With GGA-PBEsol, we obtain for ZnSr2SbP in No. 46 a mixing energy relative to Sr2ZnSb2 and Sr2ZnP2 in the Ibam structure of 37.25 meV per atom.